Calculated properties

r2SCAN meta-GGA run on barium magnesium selenide (BaMg26Se27) (Fm-3m), (210) slab (remark: perhaps lowered by a distortion) finished: surface energy = 0.52 J/m²
r2SCAN meta-GGA run on Fe6AlSn (P4/mmm), (110) surface finished: surface energy = 1.86 J/m²
r2SCAN meta-GGA run on LaNiZn intermetallic (P-62m), (10-12) slab, non-spin-polarized finished: surface energy = 1.00 J/m²
r2SCAN meta-GGA run on Ga16MoTe7Se32(110) (I4/m) finished: surface energy = 0.23 J/m²
r2SCAN+rVV10 run on Zr5Sn3 intermetallic (P63/mcm), (11-22) slab finished: surface energy = 1.78 J/m²
r2SCAN meta-GGA run on Sc2Ni3Ir intermetallic (R-3m), (01-15) slab, non-spin-polarized finished: surface energy = 2.12 J/m²
r2SCAN+rVV10 run on Ge3Te2Se(10-12) (P3m1) finished: surface energy = 0.36 J/m²
r2SCAN meta-GGA run on calcium indium germanide (Ca3In2Ge3) (Pnma), (100) slab finished: surface energy = 0.71 J/m²
DFT-LDA run on SbAs(01-12) (R3m) finished: surface energy = 0.46 J/m²
r2SCAN+D4 run on lanthanum aluminum carbide (La3AlC3) (Pmma), (201) slab finished: surface energy = 1.21 J/m²
r2SCAN meta-GGA run on Y3Cu2Ga9 intermetallic (Immm), (123) slab finished: surface energy = 1.06 J/m²
r2SCAN meta-GGA run on Zr4NiZn intermetallic (I422), (110) slab, non-spin-polarized finished: surface energy = 1.87 J/m²
r2SCAN meta-GGA run on Cu8Mg4Ge4Te15S(40-1) (Cm) (remark: may be polar) finished: surface energy = 0.44 J/m²
r2SCAN meta-GGA run on strontium rhodium arsenide (SrRh4As2) (P42/mnm), (201) slab finished: surface energy = 1.38 J/m²
r2SCAN meta-GGA run on LaPt2Al3 intermetallic (P6/mmm), (11-21) slab finished: surface energy = 1.42 J/m²
r2SCAN meta-GGA run on Sr2Zn3O5 (Immm), (011) surface (remark: may be polar) finished: surface energy = 1.46 J/m²
r2SCAN+rVV10 run on GeI2Cl(130) (C2/m) finished: surface energy = 0.11 J/m²
r2SCAN meta-GGA run on γ-Co2SiO4(100) finished: surface energy = 1.18 J/m²
r2SCAN+D4 run on vanadium sulfide (VS3) (P21/m), (001) slab finished: surface energy = 0.15 J/m²
r2SCAN meta-GGA run on manganese iron silicide (MnFeSi2) (P21), (210) slab finished: surface energy = 1.91 J/m²
r2SCAN meta-GGA run on lanthanum molybdenum oxide (La2Mo2O9) (P1), (010) slab finished: surface energy = 0.48 J/m²
r2SCAN+rVV10 run on hafnium silicide (Hf3Si) (P42/n), (201) slab finished: surface energy = 2.45 J/m²
r2SCAN+rVV10 run on platinum thallium arsenide (Pt3TlAs) (P4/nmm), (101) slab finished: surface energy = 0.92 J/m²
r2SCAN+rVV10 run on perovskite BaZrS3(100) (Pnma) finished: surface energy = 0.73 J/m²